Computed values

Cs3RbAg2P2 (Pm), neutral P vacancy (9-fold site), 32-atom cell, from the pure elements by BLYP (remark: doubtful: it includes the strain energy of another functional's geometry) -> defect formation energy 2.54 eV
tetragonal Mo₃B₂ (No. 127), Cr_{Mo} (12-fold site), 1-in-18 replacement by r2SCAN+rVV10 -> substitution energy 0.01 eV
tetragonal Zr₃Pd₅ (No. 123), Au_{Pd} (site 2 of 3), 1-in-20 replacement by HSE06 -> density of states within about 0.4 eV of the Fermi level 0.419 states/eV per atom
orthorhombic ordered BaIn₂.₅Ga₁.₅ (No. 21), Al_{In} (site 2 of 4), 1-in-15 replacement by HSEsol -> density of states within about 0.4 eV of the Fermi level 0.223 states/eV per atom
Ni6Zn2Ge (P-62m) by r2SCAN -> density of states within about 0.2 eV of the Fermi level 0.712 states/eV per atom
CaSc2Pd2 (P4/mbm), (100) surface, 11.7 Å film by HSE06 -> work function 3.58 eV
trigonal terbium(III) oxide (Tb₂O₃) (No. 164), (0001) facet, 5.8 Å thick film by PBEsol -> surface energy 0.88 J/m²
tetragonal Mg₄Bi₂N (No. 139) by PBEsol -> bulk modulus 60 GPa
orthorhombic Pt₅HgAl₂ (No. 65) by r2SCAN -> density of states within about 0.4 eV of the Fermi level 0.197 states/eV per atom
cubic Cs₂HgF₆ (No. 225) by HSE06 (remark: doubtful: the run may have ended in a false, metastable or unconverged electronic or spin state) -> density of states within about 0.4 eV of the Fermi level 0.594 states/eV per atom
Rb2PdH2 (I4/mmm), (001) surface, 12.7 Å film by HSE06 -> ionization potential 2.16 eV
HfTi2N3 (P4/nmm), S substituting for N (next to 6 Ti), 1 in 24 by LDA (remark: doubtful: it includes the strain energy of another functional's geometry) -> substitution energy 2.74 eV
delta-hafnium nitride by HSE06 -> density of states within about 0.4 eV of the Fermi level 0.250 states/eV per atom
Sn2NiF6 (P-3), sheet, 2 layers by TASK -> ionization potential 6.65 eV
(010) orthorhombic ScZrGe₄ surface (No. 38), 7.6 Å thick film by mBEEF -> density of states within about 0.2 eV of the Fermi level 0.676 states/eV per atom
Al2PAs (R3m) by HSE06 -> computed widest gap near the Fermi level 1.964 eV, computed gap between filled and empty levels 1.964 eV